First-principles data

Task: estimate the ensemble Monte Carlo (on r2SCAN's valleys corrected by HSE06) result for SnLi2N2 (P-3m1, #164).
Answer: electron drift velocity reduction from E_peak to 2E_peak 29 %, peak electron drift velocity 2.42 10⁷ cm/s, E-field to attain 90% of max. electron velocity 200 kV/cm, MC-simulated electron mobility μ_n along the applied field 580 cm2/V·s, field E_peak of maximum electron drift velocity 290 kV/cm and ensemble-averaged electron energy at a field strength of 300 kV/cm 0.391 eV

Task: estimate the GGA-PBEsol result for a (10-13)-oriented surface of GaHfCu2 (P63/mmc, #194).
Answer: work function Φ 4.33 eV

Q: What does r2SCAN, from the elastic constants give for PdCuS2 (Pmna, #53)?
A: The v_L (polycrystal) is 4.67 km/s, the polycrystalline shear wave velocity v_s is 1.67 km/s and the elastic Debye temperature is 178 K.

Task: estimate the r²SCAN result for chalcopyrite CdGeP2 (I-42d).
Answer: theoretical Kane parameter E_p for the transition across the lowest direct bandgap 4.38 eV